Calculated properties

an As vacancy near the Al2O3/cation-terminated In0.5Ga0.5As(001) interface (site bound to 2 Ga and 2 In in In0.5Ga0.5As, 7.9 Å from interface 2, where its lower cation-terminated (001) face meets Al2O3) was studied in HSE06 hybrid DFT (remark: one site in one model; one charge is only metastable; this method missed its lab check), where its transition level above valence band of In0.5Ga0.5As (+3/+2) equals -0.02 eV, its transition level below conduction band of In0.5Ga0.5As (+3/+2) equals 0.54 eV, its transition level above valence band of amorphous Al2O3 (+3/+2) equals 1.86 eV, its transition level below conduction band of amorphous Al2O3 (+3/+2) equals 3.58 eV, its transition level above valence band of In0.5Ga0.5As (+3/+1) equals -0.31 eV and its transition level below conduction band of In0.5Ga0.5As (+3/+1) equals 0.83 eV.